{"compound": "WO3", "space_group": "P21/c", "system": "interstitial W", "method": "r2SCAN with HSE06 band edges", "unpaired-electron count n_unp at a net charge of +6": 0.00, "unpaired-electron count n_unp at a net charge of +5": 1}